DFT results

compound & symmetry & case & method & remark & result \\
\hline
Ga1 Mn1 Sn1(001) surface & I4/mmm, No. 139 & 6.1 Å thick film & LDA & doubtful & electron work function 4.84 eV \\
Be1 S3 Se3 Zn5 & Cm, No. 8 & neutral native beryllium interstitial, 36-atom supercell & r²SCAN+rVV10 & - & calculated maximum bandgap in the neighbourhood of the Fermi energy 1.493 eV; calculated E$_{LUMO}$ − E$_{HOMO}$ 1.493 eV \\
Ga2 O7 V2 & C2/m, No. 12 & - & MGGAC & - & orientationally averaged effective hole mass (harmonic average) 1.396 mₑ; highest spin moment of any atom 1.055 μB \\
Pt3 V1 & Pm$\bar{3}$m, No. 221 & tungsten incorporated on the platinum sublattice, site fraction 1/24 & r2SCAN & - & lattice parameter a 3.900 Å; mean dopant–neighbour distance over the 12 closest atoms 2.735 Å; relative change in mean atomic volume 0.097 % \\
IrSbP & P21/c & (001) surface, 11.5 Å film & r2SCAN & - & electron work function 4.79 eV \\
kesterite-type CZTSe & - & - & HSE06 & - & calculated E$_{LUMO}$ − E$_{HOMO}$ 0.797 eV \\
Cu2 O4 Zn1 & C2/c, No. 15 & neutral antisite copper on the zinc sublattice, 28-atom supercell & PBEsol & doubtful: it relaxed to a cell whose proportions differ from the given one's by over 8% & calculated E$_{LUMO}$ − E$_{HOMO}$ 0.116 eV \\
O4 Pt1 Sn1 & C2/m, No. 12 & - & HSE06+D3 & doubtful & orientationally averaged effective hole mass (harmonic average) 2.657 mₑ \\